Calculated properties

Task: estimate the r2SCAN on r2SCAN+rVV10 geometries result for Al on the Zr sublattice paired with a missing O atom at the 180° ferroelectric domain wall on (010) in polar orthorhombic (Pca2₁) ZrO2 (tetragonal mode unflipped at the wall, zero polar-layer shift, total defect charge +1, sites (0, 0, 0) and (0.25, -0.25, -0.25) of the nonpolar prototype cell, 3-fold O site, areal pair density 1/(54 Å²)) (remark: not checked against measurements; uncorrected for its images' field, which can attract the wall).
Answer: size of its energy difference between the two domains 0.152 eV

Task: estimate the r2SCAN+rVV10 result for the Fe_Ti–V_O defect complex at the 180° (110) domain wall in tetragonal PbTiO3 (a and b fixed at SrTiO3, charge +1, defect at non-polar parent-cell positions (0.5, 0.5, 0.5) and (0.5, 0.5, 0), wall coverage one defect per 91 Å²) (remark: not checked against measurements; uncorrected for its images' field, which can attract the wall).
Answer: size of its energy difference between the two domains 0.317 eV

Task: estimate the r2SCAN+rVV10 result for Al in place of Hf at the 180° domain wall on (010) in polar orthorhombic (Pca21) HfO2 (with the tetragonal pattern kept and the polar layers in register, at -2% biaxial strain across the polar axis, charge -1, defect at (0, 0, 0) of the non-polar parent's cell, one defect per 52 Å² of wall) (remark: not checked against measurements; uncorrected for its images' field, which can attract the wall).
Answer: size of its energy difference between the two domains 0.000 eV